formula & space group & system & method & remark & substitution energy [eV] \\
\hline
L12-ordered CoPt3 & - & Ta_Co, 1 in 8 & PBEsol & doubtful & -2.6 \\
SmSeO3Cl & Pnma, #62 & Y_Sm, 1 in 4 & PBEsol & - & -1.2 \\
Y6ZnTe3S2 & C2/m, #12 & Cl_S, 1 in 6 & LDA & doubtful: it includes the strain energy of another functional's geometry & 1.3 \\
Chevrel phase CaMo6S8 & - & P_S (next to 1 Ca and 3 Mo), 1 in 16 & HSE06 & - & 1.8 \\